Bi3 Sb1 Se2 Te4 (space group Cm, No. 8), neutral selenium vacancy (V(Se)) (site 2 of 2), 30-atom cell, from the pure elements
functional: PBE+D3(BJ)
formation energy E_f: 1.8 eV

Mg2SnSiN4 (space group I-4), neutral Mg vacancy (site 2 of 2), 40-atom cell, from the pure elements
functional: PBEsol
remark: doubtful: it includes the strain energy of another functional's geometry
formation energy E_f: 6.1 eV

ordered Sn0.75Si0.25 (space group P-4m2, No. 115), neutral lithium in an interstitial position (Li(i)), 32-atom cell, Sn-rich
functional: PBE
remark: doubtful
formation energy E_f: -0.4 eV

Al4 Co1 Ni3 (space group Im-3m, No. 229), neutral boron in an interstitial position (B(i)), 32-atom cell, from the pure elements
functional: PBE
remark: doubtful: it includes the strain energy of another functional's geometry
formation energy E_f: 2.9 eV

LiSiNO (space group Pca21), neutral Li interstitial, 32-atom cell, from the pure elements
functional: PBE
formation energy E_f: 2.7 eV

manganese phosphorus trisulfide (space group C2/m, No. 12), neutral sulfur-on-phosphorus antisite defect (S(P)), 30-atom cell, from the pure elements
functional: PET-OMat-S (machine-learned potential)
remark: doubtful: it includes the strain energy of another functional's geometry
formation energy E_f: 2.3 eV

Al3 Ni1 Pd1 (space group P3m1, No. 156), neutral aluminum-on-palladium antisite defect (Al(Pd)), 30-atom cell, from the pure elements
functional: LDA
remark: doubtful
formation energy E_f: 1.9 eV

cobalt (space group Fm-3m, No. 225), neutral vacancy (V(Co)), 27-atom cell, from the pure elements
functional: PBEsol
remark: doubtful: it includes the strain energy of another functional's geometry
formation energy E_f: 2.2 eV
observed: Co (fcc, Fm-3m): vacancy formation energy 1.25 eV (polycrystal, 833 to 1333 K, inferred from quenched-in internal friction, attribution to single vacancies uncertain, quenching)